First-principles data

formula, space group, case, theory, remark, result
hexagonal V2AlC (vanadium aluminum carbide), P6_3/mmc, "niobium diffusion via vacancies, substituting for Al, as a complex with a vacant Al site", optB86b-vdW on r2SCAN geometries, the same calculation in r2SCAN missed its lab check; diffusion in real samples may be far faster, "diffusion activation energy at the equilibrium vacancy concentration, bulk Al reference 3.92 eV"
Hf, P63/mmc, "V migration by the vacancy mechanism, on Hf's site, paired with a vacancy of Hf", r²SCAN, this method missed its lab check on differences between solutes, intrinsic diffusion activation energy (equilibrium vacancies) 3.20 eV; activation energy of diffusion at a fixed vacancy concentration 0.68 eV
hexagonal Re, P6_3/mmc, "scandium diffusion via vacancies, substituting for Re, as a complex with a vacant Re site", optB86b-vdW on r2SCAN geometries, the same calculation in r2SCAN missed its lab check on differences between solutes, intrinsic diffusion activation energy (equilibrium vacancies) 4.51 eV; activation energy of diffusion at a fixed vacancy concentration 1.17 eV
cubic CoSi2 (cobalt silicide), Fm-3m, "beryllium diffusion via vacancies, Si sublattice, paired with V_Si, rich limits at the elemental references or the onset of spontaneous vacancy formation, other compounds not considered", RPBE on r2SCAN geometries, the same calculation in r2SCAN missed its lab check; an upper bound; diffusion in real samples may be far faster, "Ea for diffusion, equilibrium cv, Co-rich 2.78 eV; Ea for diffusion, equilibrium cv, Si-rich 3.40 eV"
tetragonal Ru2Al3 intermetallic, I4/mmm, "vanadium diffusion via vacancies, Ru sublattice, paired with V_Ru, rich limits at the elemental references or the onset of spontaneous vacancy formation, other compounds not considered", optB86b-vdW on r2SCAN geometries, the same calculation in r2SCAN missed its lab check; an upper bound; diffusion in real samples may be far faster, "Ea for diffusion, equilibrium cv, Ru-rich 5.36 eV; Ea for diffusion, equilibrium cv, Al-rich 3.69 eV"
tetragonal NbAl3 intermetallic, I4/mmm, "rhodium diffusion via vacancies, Al sublattice, paired with V_Al, rich limits at the elemental references or the onset of spontaneous vacancy formation, other compounds not considered", r²SCAN, this method missed its lab check; diffusion in real samples may be far faster, "Ea for diffusion, equilibrium cv, Nb-rich 3.69 eV; Ea for diffusion, equilibrium cv, Al-rich 4.33 eV"
cubic Ir, Fm-3m, "yttrium diffusion via vacancies, substituting for Ir, as a complex with a vacant Ir site", PBEsol on r2SCAN geometries, the same calculation in r2SCAN missed its lab check on differences between solutes, intrinsic diffusion activation energy (equilibrium vacancies) 4.08 eV; activation energy of diffusion at a fixed vacancy concentration 2.24 eV
Mo3Si, Pm-3n, "La migration by the vacancy mechanism, on Mo's site, paired with a vacancy of Mo, rich limits set by the pure elements or spontaneous vacancies, ignoring other compounds", optB86b-vdW on r2SCAN geometries, the same calculation in r2SCAN missed its lab check; diffusion in real samples may be far faster, "Ea for diffusion, equilibrium cv, Mo-rich 3.92 eV; Ea for diffusion, equilibrium cv, Si-rich 3.51 eV"
RuSi, Pm-3m, "Ni migration by the vacancy mechanism, on Si's site, paired with a vacancy of Si, rich limits set by the pure elements or spontaneous vacancies, ignoring other compounds", PBEsol on r2SCAN geometries, the same calculation in r2SCAN missed its lab check; may not be converged with the cell's size; diffusion in real samples may be far faster, "Ea for diffusion, equilibrium cv, Ru-rich 3.14 eV; Ea for diffusion, equilibrium cv, Si-rich 4.06 eV"
hexagonal Os, P6_3/mmc, "indium diffusion via vacancies, substituting for Os, as a complex with a vacant Os site", r²SCAN, this method missed its lab check on differences between solutes, intrinsic diffusion activation energy (equilibrium vacancies) 5.82 eV; activation energy of diffusion at a fixed vacancy concentration 2.55 eV
RhSi, Pnma, "Pt migration by the vacancy mechanism, on Si's site, paired with a vacancy of Si, axes b < a < c, rich limits set by the pure elements or spontaneous vacancies, ignoring other compounds", PBEsol on r2SCAN geometries, the same calculation in r2SCAN missed its lab check; an upper bound; diffusion in real samples may be far faster, "Ea for diffusion, equilibrium cv, Rh-rich 1.75 eV; Ea for diffusion, equilibrium cv, Si-rich 3.52 eV"
cubic TaC (tantalum carbide), Fm-3m, "osmium diffusion via vacancies, C sublattice, paired with V_C, rich limits at the elemental references or the onset of spontaneous vacancy formation, other compounds not considered", PBEsol on r2SCAN geometries, the same calculation in r2SCAN missed its lab check; diffusion in real samples may be far faster, "Ea for diffusion, equilibrium cv, Ta-rich 2.51 eV; Ea for diffusion, equilibrium cv, C-rich 2.94 eV"
Nb4N3, I4/mmm, "Ti migration by the vacancy mechanism, on Nb's site, paired with a vacancy of Nb, rich limits set by the pure elements or spontaneous vacancies, ignoring other compounds", optB86b-vdW on r2SCAN geometries, the same calculation in r2SCAN missed its lab check; diffusion in real samples may be far faster, "Ea for diffusion, equilibrium cv, Nb-rich 5.58 eV; Ea for diffusion, equilibrium cv, N-rich 3.57 eV"
tetragonal Ti2N (titanium nitride), P4_2/mnm, "zinc diffusion via vacancies, Ti sublattice, paired with V_Ti, rich limits at the elemental references or the onset of spontaneous vacancy formation, other compounds not considered", optB86b-vdW on r2SCAN geometries, the same calculation in r2SCAN missed its lab check; diffusion in real samples may be far faster, "Ea for diffusion, equilibrium cv, Ti-rich 5.77 eV; Ea for diffusion, equilibrium cv, N-rich 3.60 eV"
cubic Ag, Fm-3m, "iridium diffusion via vacancies, substituting for Ag, as a complex with a vacant Ag site", optB86b-vdW on r2SCAN geometries, the same calculation in r2SCAN missed its lab check on differences between solutes, intrinsic diffusion activation energy (equilibrium vacancies) 2.38 eV; activation energy of diffusion at a fixed vacancy concentration 1.43 eV
cubic TiN (titanium nitride), Fm-3m, "hafnium diffusion via vacancies, Ti sublattice, paired with V_Ti, rich limits at the elemental references or the onset of spontaneous vacancy formation, other compounds not considered", PBEsol on r2SCAN geometries, the same calculation in r2SCAN missed its lab check; diffusion in real samples may be far faster, "Ea for diffusion, equilibrium cv, Ti-rich 7.17 eV; Ea for diffusion, equilibrium cv, N-rich 4.63 eV"
trigonal Ni2Al3 intermetallic, P-3m1, "yttrium diffusion via vacancies, Al sublattice, paired with V_Al, rich limits at the elemental references or the onset of spontaneous vacancy formation, other compounds not considered", optB86b-vdW on r2SCAN geometries, the same calculation in r2SCAN missed its lab check; diffusion in real samples may be far faster, "Ea for diffusion, equilibrium cv, Ni-rich 2.31 eV; Ea for diffusion, equilibrium cv, Al-rich 3.34 eV"
NbN, P-6m2, "Pt migration by the vacancy mechanism, on Nb's site, paired with a vacancy of Nb, rich limits set by the pure elements or spontaneous vacancies, ignoring other compounds", r²SCAN, this method missed its lab check; diffusion in real samples may be far faster, "Ea for diffusion, equilibrium cv, Nb-rich 5.81 eV; Ea for diffusion, equilibrium cv, N-rich 3.16 eV"
IrO2, P42/mnm, "In migration by the vacancy mechanism, on Ir's site, paired with a vacancy of Ir, rich limits set by the pure elements or spontaneous vacancies, ignoring other compounds", optB86b-vdW on r2SCAN geometries, the same calculation in r2SCAN missed its lab check; diffusion in real samples may be far faster, "Ea for diffusion, equilibrium cv, Ir-rich 7.53 eV; Ea for diffusion, equilibrium cv, O-rich 4.69 eV"
TiB2, P6/mmm, "Y migration by the vacancy mechanism, on Ti's site, paired with a vacancy of Ti, rich limits set by the pure elements or spontaneous vacancies, ignoring other compounds", optB86b-vdW on r2SCAN geometries, the same calculation in r2SCAN missed its lab check; may not be converged with the cell's size; diffusion in real samples may be far faster, "Ea for diffusion, equilibrium cv, Ti-rich 11.13 eV; Ea for diffusion, equilibrium cv, B-rich 7.84 eV"
Mo3Al, Pm-3n, "Li migration by the vacancy mechanism, on Mo's site, paired with a vacancy of Mo, rich limits set by the pure elements or spontaneous vacancies, ignoring other compounds", PBEsol on r2SCAN geometries, the same calculation in r2SCAN missed its lab check; an upper bound; diffusion in real samples may be far faster, "Ea for diffusion, equilibrium cv, Mo-rich 5.99 eV; Ea for diffusion, equilibrium cv, Al-rich 5.68 eV"
Mo2C, Pbcn, "Ag migration by the vacancy mechanism, on Mo's site, paired with a vacancy of Mo, axes a < c < b, rich limits set by the pure elements or spontaneous vacancies, ignoring other compounds", optB86b-vdW on r2SCAN geometries, the same calculation in r2SCAN missed its lab check; diffusion in real samples may be far faster, "Ea for diffusion, equilibrium cv, Mo-rich 5.25 eV; Ea for diffusion, equilibrium cv, C-rich 4.97 eV"
orthorhombic MoN (molybdenum nitride), Pnma, "scandium diffusion via vacancies, on the Mo site, paired with a V_Mo, axes b < c < a, rich limits from the pure elements or spontaneous vacancy formation, competing phases ignored", PBEsol on r2SCAN geometries, "the same calculation in r2SCAN missed its lab check; the perfect host can distort, which makes this less sure; a structure wasn't relaxed in its final electronic state; diffusion in real samples may be far faster", "Ea for diffusion, equilibrium cv, Mo-rich 3.92 eV; Ea for diffusion, equilibrium cv, N-rich 2.85 eV"
hexagonal NbSi2 (niobium silicide), P6_222, "hafnium diffusion via vacancies, Nb sublattice, paired with V_Nb, rich limits at the elemental references or the onset of spontaneous vacancy formation, other compounds not considered", r²SCAN, this method missed its lab check; an upper bound; diffusion in real samples may be far faster, "Ea for diffusion, equilibrium cv, Nb-rich 8.75 eV; Ea for diffusion, equilibrium cv, Si-rich 7.14 eV"
cubic Ta, Im-3m, "cadmium diffusion via vacancies, substituting for Ta, as a complex with a vacant Ta site", r²SCAN, this method missed its lab check on differences between solutes, intrinsic diffusion activation energy (equilibrium vacancies) 3.87 eV; activation energy of diffusion at a fixed vacancy concentration 0.71 eV
hexagonal TaN (tantalum nitride), P-6m2, "manganese diffusion via vacancies, N sublattice, paired with V_N, rich limits at the elemental references or the onset of spontaneous vacancy formation, other compounds not considered", r²SCAN, this method missed its lab check; diffusion in real samples may be far faster, "Ea for diffusion, equilibrium cv, Ta-rich 5.82 eV; Ea for diffusion, equilibrium cv, N-rich 8.47 eV"
Au, Fm-3m, "Al migration by the vacancy mechanism, on Au's site, paired with a vacancy of Au", RPBE on r2SCAN geometries, the same calculation in r2SCAN missed its lab check on differences between solutes, intrinsic diffusion activation energy (equilibrium vacancies) 0.58 eV; activation energy of diffusion at a fixed vacancy concentration 0.29 eV
orthorhombic ZrSi2 (zirconium silicide), Cmcm, "ruthenium diffusion via vacancies, substitutional on the Zr site, bound to V_Zr, lattice parameters c < a < b, chemical-potential bounds set by elemental phases or spontaneous vacancies, no competing compounds", PBEsol on r2SCAN geometries, the same calculation in r2SCAN missed its lab check; diffusion in real samples may be far faster, "Ea for diffusion, equilibrium cv, Zr-rich 7.18 eV; Ea for diffusion, equilibrium cv, Si-rich 4.90 eV"
hexagonal MoP (molybdenum phosphide), P-6m2, "germanium diffusion via vacancies, Mo sublattice, paired with V_Mo, rich limits at the elemental references or the onset of spontaneous vacancy formation, other compounds not considered", optB86b-vdW on r2SCAN geometries, the same calculation in r2SCAN missed its lab check; a structure wasn't relaxed in its final electronic state; an upper bound; diffusion in real samples may be far faster, "Ea for diffusion, equilibrium cv, Mo-rich 5.75 eV; Ea for diffusion, equilibrium cv, P-rich 4.37 eV"